Compound & Space group & Method & Result \\
\hline
Al$_3$Ga$_2$Ti$_3$ & #47 & r2SCAN meta-GGA & real part ε$_1$ of the complex permittivity for 633 nm light 2.5; ε$_2$ at 633 nm 21 \\
KIrCl6 & F-43m & r2SCAN+rVV10 & Bader partial charge averaged over K sites 0.88 e; Bader partial charge averaged over Ir sites 1.38 e; Bader partial charge averaged over Cl sites -0.38 e \\
Pd$_{15}$Mg$_4$Sb & #123 & r2SCAN meta-GGA & interband part of Im ε(ω) at a photon energy of 3 eV 11; interband part of Im ε(ω) at a photon energy of 5 eV 5.1 \\
AgZn2In2 & P4/mbm & r2SCAN meta-GGA & interband part of Im ε(ω) at a photon energy of 3 eV 5.8; interband part of Im ε(ω) at a photon energy of 5 eV 1.6 \\